zinc-blende gallium monoarsenide, Ba substitutional on Ga, charge -1, Ba relaxed off the site, no free-carrier scattering | HSE06 (partly with r2SCAN force constants) + T-matrix and Boltzmann transport (remark: the same calculation in r2SCAN missed its lab check on dopants that give free carriers; the defect's scattering is probably a little low; from a small supercell, whose images affect the defect strongly; rough, as an atom is too loosely held to be harmonic) | defect concentration for a 10% reduction in lattice thermal conductivity at room temperature: 2.1e+18 cm⁻³ | defect concentration for a 50% reduction in lattice thermal conductivity at room temperature: 3.6e+19 cm⁻³
HfZrO4 (hafnium zirconate) (space group P-1, No. 2), Cu substitutional on Zr, an ordered alloy | G0W0@r2SCAN + r2SCAN relaxation energies (remark: less sure for a partly filled d or f shell; the carriers may be the host's own; a charge may not be stable; the host's gap may be too narrow; not converged with the cell's size; not checked against measurements) | charge-state transition level (+3/+2) referenced to the VBM: 0.26 eV
gas-phase reaction AsHCl2 → AsCl2 + H | PBE0-D3(BJ) | bond dissociation energy at 298 K (as an enthalpy): 263.6 kJ/mol | ΔrS(298 K, 1 bar): 112 J/(mol K)
2×1-reconstructed Si(100) with both atoms of each dimer terminated by one H apiece, Si2Cl6 adsorbed, 1.18 nm² cell, gas at 10 Pa | transition-state theory on r2SCAN+rVV10 (remark: not checked against measurements) | log10 of the equilibrium site occupancy (fraction of sites) by the intact molecule at 250 °C, neglecting reactions: -9.6
the reaction NH2NH* → NHNH* + H* on Ir(111) precovered with 13.6 F per nm², 1.03 nm² cell | rev-vdW-DF2 (remark: not checked against measurements) | reaction energy with each species adsorbed separately: 0.30 eV
Pt13In9 (space group C2/m, No. 12), r2SCAN structure, axes b < c < a | r2SCAN | resistivity × mean free path (constant MFP, based on direction-averaged conductivity): 22.2 ×10⁻¹⁶ Ω m²
amorphous InGaO_x (In/Ga = 1/2), In atom (neighbours O at 2.12, 2.14, 2.15 and 2.31 Å; nearest metal Ga at 3.00 Å; 2.0 Å from the defect) with the most spin in its sphere at an O vacancy (charge +1; the missing O was bonded to 1 In and 3 Ga; nearest metals In at 2.0 Å, Ga at 2.1 Å, Ga at 2.2 Å, Ga at 2.4 Å and Ga at 3.1 Å) | r2SCAN (remark: not checked against measurements; a learned potential made the glass; this method's Ga and In couplings were 30 to 70% too small in two measured radicals; the isotropic part lacks core polarization; this form is never the stable one in HSE06) | isotropic hyperfine constant A_iso of ¹¹⁵In: 4864 MHz | principal ¹¹⁵In hyperfine coupling constant of least magnitude: 4800 MHz | principal value of A(¹¹⁵In) with the second-largest magnitude: 4801 MHz | ¹¹⁵In hyperfine coupling tensor principal component (largest in magnitude): 4991 MHz
P42/nmc tetragonal ZrO2 containing 12.5% cerium on the metal sites, clamped to the polar phase's (111) plane at +2% biaxial strain, in its own lowest orientation, one quasi-random Zr28Ce4O64 cell | r2SCAN+rVV10 (remark: the tetragonal cell is distorted, and is tetragonal only on average) | average volume per cation: 35.21 Å³ | average in-plane normal stress, (σ_1 + σ_2)/2, tension positive: 3.1 GPa
single N-for-O substitution in a low-density model of amorphous InGaZnO4 at 5.53 g/cm³, at an O site originally bonded to Ga at 1.81 Å, Ga at 1.90 Å, In at 2.14 Å | r2SCAN (remark: a learned potential made the glass; not checked against measurements, and a related check on crystals missed; one site in one model) | charge-state transition level (+1/−1) referenced to the VBM: 0.55 eV
wurtzite AlN alloyed with Lu at 8.33% of the cation sites, (0001) film at -1% biaxial strain, one quasi-random Al44Lu4N48 cell, uniform polarization reversal through the layered hexagonal structure | r2SCAN+rVV10 | average anion displacement relative to the cations: 1.201 Å | average dynamical charge per anion along the switching path: -2.95 e
clean (100)-oriented MgO surface, surface Mg atom (bonded to 5 O, and to N of the adsorbate; 0.1 Å above the adsorbate-free surface's top heavy atom; one of 3 alike) beside intact adsorbed Zr(NEtMe)4, coverage 0.71 per nm² | PBEsol ΔSCF on r2SCAN+rVV10 geometries (remark: its lab check passed, but had no case like this; its calibration, in a metal, may not carry over) | Mg 2p3/2 core-level binding energy (CLBE, from the surface's pre-adsorption vacuum level, aligned to one measured peak): 53.42 eV
polar orthorhombic (Pca21) ZrO2 with Sb on 6.25% of the cation sites and compensating vacancies on 1.56% of the O sites, stress-free, one quasi-random Zr30Sb2O63 cell | r2SCAN+rVV10 | mean static dielectric constant at fixed strain: 25.9 | static relative permittivity ε_r along the long axis a at constant strain: 22.9 | static dielectric constant along b at fixed strain: 27.3 | static dielectric constant along the polar c axis at fixed strain: 27.4
hydrogen at the coincidence-lattice interface of rhodium (111) with the titanium-terminated (111) face of TiN, one solute atom per 1.00 nm², matched at 16:13 surface cells, rotated by 13.9°, TiN strained by -0.4% and -0.4% | r2SCAN (remark: this method missed its lab check; an idealized interface, with no sites tried inside the TiN; the conductor would break within itself first) | ΔW_sep per solute atom (Rice-Wang), solute on the Rh fracture surface, negative for embrittlement: -0.55 eV | W_sep(segregated) − W_sep(clean), solute on the Rh free surface: -0.09 J/m²
SiCl2SiCl3(a) → SiCl3(a) + SiCl2(a), CoSi2(110), Co/Si termination | optB88-vdW//rev-vdW-DF2 (remark: the same calculation in rev-vdW-DF2 missed its lab check) | activation barrier relative to the adsorbed reactant: 0.69 eV
a-WO3 surface (4.1 OH nm⁻²) representing the native oxide of tungsten, reaction Ru(tmm)(CO)3 → Ru(tmm)(CO)2* + CO (Ru(tmm)(CO)3 = tricarbonyl(trimethylenemethane)ruthenium) at a full inhibitor layer of trimethoxy(propyl)silane (bound by Si(nPr)(OMe)3 + H* → SiC5H13O2* + CH4O; 2.0 per nm²), less one molecule per cell,, 1.46 nm² cell, gas at 10 Pa | transition-state theory on rev-vdW-DF2//r2SCAN+rVV10 (remark: not checked against measurements; a structure isn't fully relaxed; from a constrained structure, not a true saddle; one patch of a glass that a learned potential made; with estimated vibrations) | log10(net TOF / s⁻¹) at 150 °C, without competing reactions: -18.9 | log10(net TOF / s⁻¹) at 250 °C, without competing reactions: -15.4 | log10(net TOF / s⁻¹) at 350 °C, without competing reactions: -13.0
near-interface Ga vacancy with 2 added H in an amorphous HfO2/amorphous InGa3Zn2O8 stack, 3.0 Å into the amorphous InGa3Zn2O8 from interface 1 | r2SCAN (remark: one site in one model; includes a wider rearrangement of the stack; the passivant doesn't stay bonded at the defect; an unsure charge correction; not checked against measurements) | energy gained by binding 2 separate interstitial H atoms from 4.9 Å into a-InGa3Zn2O8 (positive if bound), E_F at the middle of the a-InGa3Zn2O8 band gap: 0.20 eV
gas-phase protonolysis TS for Zn(CH3)2 + CH3OH → Zn(CH3O)(CH3) + CH4, singlet path | ωB97X-D3(BJ) | absolute frequency of the imaginary mode: 1363 1/cm | r(Zn–H) for the extra bond linking the two reactants: 1.86 Å | Mayer bond order of the additional Zn–H bond between the two reactants: 0.12 | Hirshfeld group charge Q of the atoms originating from the first reactant: 0.14 e
gaseous CoF(CO)2, name: dicarbonylfluorocobalt | PBE0-D3(BJ)//ωB97X-D3(BJ) (remark: not checked against measurements; the double hybrid and the other functionals disagree) | vertical electron affinity (VEA): 1.30 eV
the second transition state in the aqueous oxidation of the Si-Si bond of Si(SiH3)2(OH)-SiH3 (a cluster model of silicon) by HO2⁻, 3 further explicit waters, etchant at 1 mol/L, multistep oxidation; at this point: Si-O forms, Si-Si breaks, O-O breaks and H transfer | B3LYP-D4/C-PCM | internuclear distance of the scissile Si–Si bond to the leaving group: 2.516 Å | imaginary-mode frequency ν_i (magnitude): 340 1/cm
gas-phase reaction MoF6 + SiH(NH2)3 → MoHF5 + SiF(NH2)3, second reactant: a molecular model of a hydride on nitride; surface modeled: silicon nitride | ωB97X-D3(BJ) | reaction entropy ΔS_r (298 K, 1 bar): 22.0 J/(mol K) | zero-point energy correction to the reaction enthalpy: 2.6 kJ/mol
amorphous InGaZnO_x (In/Ga/Zn molar ratio 2/1/1), In atom (bonded to 6 O; 2.61 Å from the defect) at interstitial H (charge +1; as a hydroxyl; nearest metals In at 2.6 Å, Ga at 2.6 Å, In at 2.6 Å, Ga at 2.6 Å and In at 2.9 Å) | LAK on r2SCAN geometries (remark: such values missed their lab check, which had only other elements; a learned potential made the glass; includes a lasting rearrangement of the glass) | ¹¹⁵In NQCC (C_Q): -107 MHz
AlCl(ads) → Al(ads) + Cl(ads) on RuAl(100) (Al termination) | harmonic transition-state theory on optB88-vdW//rev-vdW-DF2 (remark: the same calculation in rev-vdW-DF2 missed its lab check on barriers) | log10 of the forward rate coefficient in s⁻¹ at 200 °C: 10.7 | log10 of the forward rate coefficient in s⁻¹ at 300 °C: 11.0 | log10 of the forward rate coefficient in s⁻¹ at 400 °C: 11.2 | base-10 logarithm of the per-site reverse rate constant in s⁻¹ at 300 °C and unit coverages: 10.0 | log₁₀ of the surface reaction probability per collision from the gas phase at 300 °C: 0.0
Ti(N(CH3)2)2N adsorbed on N/Ti-terminated TiN(100) | RPBE//rev-vdW-DF2 (remark: the same calculation in rev-vdW-DF2 missed its lab check) | reaction energy to form it from solid titanium and gaseous CH4, NH3 and H2: 3.53 eV
the gas-phase dissociative electron attachment e⁻ + NEt → CH3CHN⁻ + H, parent molecule: ethylnitrene | CCSD(T)//ωB97X-D3(BJ) (remark: not checked against measurements) | minimum energy thermochemically required for the reaction at 0 K: 0.62 eV
gaseous BMe2(OMe), name: methoxydimethylborane | ωB97X-D3(BJ) | charge on the B atom from Hirshfeld population analysis (HPA): 0.22 e | Hirshfeld partial charge on each Me ligand: -0.07 e | total Hirshfeld charge of the OCH₃ ligand: -0.08 e
interstitial O at the coincidence interface of C54 TiSi2(001) with two sheets of graphene, most stable interstitial site, one solute atom per 0.59 nm², matched at 1:4 surface cells, rotated by 0.1°, graphene strained by -2.8% and -3.4%, with a the shortest axis and c the longest | r2SCAN+rVV10 (remark: not checked against measurements; an idealized interface, with no sites tried inside the graphene) | ΔE_seg (bulk interstitial reference in TiSi2, negative = segregation favored): -2.79 eV
gaseous SeMeBr, name: bromo(methyl)selenium | B2GP-PLYP-D3(BJ)//ωB97X-D3(BJ) (remark: not checked against measurements) | vertical ionization potential: 8.66 eV | IP_ad: 8.59 eV | vertical electron affinity (VEA): 0.31 eV | electron affinity E(optimized neutral) − E(optimized anion): 1.58 eV
aqueous Si(NH2)3-OSiH3 + HF + H3O⁺ reaction (Si–O cleavage, silicon oxynitride cluster model), 3 further explicit waters, etchant at 1 mol/L, its parts already together, associative path | LC-ωPBE-D3(BJ)/SMD//B3LYP-D4 (remark: this method missed its lab check; in ωB97M-V/SMD it lies below a neighboring minimum, so is no barrier from that side) | free energy of the second transition state (2 hydrogen transfers) with respect to the isolated reactants at 25 °C: -71.9 kJ/mol | ΔG‡ of TS4 (H transfer) measured from the separated reactants at 25 °C: -94.5 kJ/mol
gas-phase reaction TaMeF4 → TaMeF3 + F | CCSD(T)//PBE0-D3(BJ) | bond dissociation energy at 298 K (as an enthalpy): 597.3 kJ/mol
polar Pca2₁ phase of ZrO2 with 3.12 cat.% Mg and compensating vacancies on 1.56% of O sites, (001) film at +2% biaxial strain, one quasi-random Zr31MgO63 cell, single domain, axis 1 the long one and 3 along the polarization as counted from fluorite | r2SCAN+rVV10 | clamped-ion piezoelectric constant e33: 0.57 C/m² | ion-relaxation contribution to e33: -2.64 C/m² | clamped-ion elastic stiffness C33: 400 GPa
the gas-phase dissociative ionization e⁻ + AlMe(OH) → AlMe + OH⁺ + 2 e⁻ | B2GP-PLYP-D3(BJ)//ωB97X-D3(BJ) (remark: not checked against measurements) | minimum energy thermochemically required for the reaction at 0 K: 16.93 eV
surface reaction CH3C(CH2)OH_ads → CH3C(CH)OH_ads + H_ads on single-crystal Ru(10-15) | rev-vdW-DF2 (remark: this method missed its lab check) | activation barrier relative to the adsorbed reactant: 0.49 eV | transition-state level on the energy profile, with the gas-phase reactant as zero: -1.46 eV